Compound	Symmetry	Case	Theory	Remark	Electron affinity [eV]	measured
Sr4Te3S	P2/c	(121) slab, Sr-terminated, with Sr2Te3S beneath, from the bulk band edges	DFT-HSE06	-	2.3	-
YBiO4	C2/c	(010) surface, ending in 2 O over Y, from the bulk band edges	DFT-r2SCAN	-	6.6	-
double perovskite OsFeCa2O6	P21/c	(10-1) slab, terminated by a half layer of O, with a half layer of O, O, Ca2FeOs, O, 2 O, 2 O and O beneath, from the bulk band edges	r2SCAN+U	-	4.0	-
Sr3AsN	Pnma	(100) slab, terminated by 2 Sr, with As beneath, from the bulk band edges	r2SCAN+rVV10	The ionisation energy lies outside the usual range, so it may be wrong	0.6	-
PdAg3F7	Cm	(100) slab, terminated by 2 F, with F beneath, from the bulk band edges	DFT-HSE06	-	6.1	-
cubic perovskite strontium titanium oxide	-	(100) slab, terminated by a half layer of TiO2, with SrO beneath, from the bulk band edges	DFT-r2SCAN	-	3.6	SrTiO3 (Pm-3m): electron affinity 3.9 eV
alpha-strontium cyanamide	-	(100) slab, N-terminated, with Sr beneath, from the bulk band edges	DFT-r2SCAN	-	0.8	-
BaPd2O3	I41/amd	(101) surface, ending in half a plane of Pd over BaO, from the bulk band edges	DFT-HSE06	-	0.8	-